Calculated properties

CdI2-type MnI2 by vdW-DF2 => spin magnetic moment of Mn 4.45 μB; vs experiment: ordered moment = 4.6 μB (CdI2 type, for Mn, helimagnetic phase)